Calculated properties

Hf₃TiO₈ (Pmm2) by SCAN (remark: doubtful) -> CBM effective mass 3.49 m_e
GaAlAsSb (P3m1) by DFT (LDA) -> CBM effective mass 0.13 m_e
melilite-type Sr₂MgGe₂O₇, ε = +1% along [001], all other strain components zero by DFT (PBE) -> CBM effective mass 0.40 m_e
In₂AlP₂As (P3m1) by DFT (PBEsol) -> CBM effective mass 0.07 m_e
Sc5InN6 (P2/m) by DFT (r2SCAN) -> CBM effective mass 0.32 m_e
ZrTiO₄ (Pc), in the HfZrO₄ lattice by DFT (PBEsol) (remark: doubtful) -> CBM effective mass 1.62 m_e
KSbO2 (C2/c) by DFT (PBEsol) -> CBM effective mass 0.65 m_e
Mo₄SSe₇ (P3m1) by GFN1-xTB (tight binding) (remark: doubtful: it relaxed to a cell whose proportions differ from the given one's by over 8%) -> CBM effective mass 0.89 m_e
SnSi₄C₅ (I4̄m2), -0.75% biaxial strain parallel to (100) by DFT (PBE) (remark: doubtful) -> CBM effective mass 0.30 m_e
Mg₂ZnO₃ (P3̄m1), ε_biax = +2.4% in the (0001) plane, all other strains zero by DFT (LDA) -> CBM effective mass 0.31 m_e
SnGe₂O₆ (C2), +2.4% biaxial strain parallel to (001) by DFT (r2SCAN) -> CBM effective mass 0.41 m_e
NbVO₅ (Cm), -1.5% biaxial strain parallel to (001) by DFT (PBE) -> CBM effective mass 1.61 m_e